DFT results

At the r²SCAN level, Sc₂WC₂ in C2/c, no. 15 shows a total magnetic moment per atom of 0.00 μ_B/atom.